Computed values

With MACE-MPA-0 (machine-learned potential), we obtain for W₃Ir₂Ni intermetallic (space group Amm2) a volume of 14.5 Å³/atom.